triclinic Ba2V2O7 (space group P-1, No. 2) by r²SCAN => crystal density 4.50 g/cm3, energy above the lowest-energy combination of other phases -19 meV/atom, atomization energy per atom 6.08 eV/atom
orthorhombic BaNiZn2 (space group Cmcm, No. 63) by r²SCAN => net magnetization 0.00 μB/atom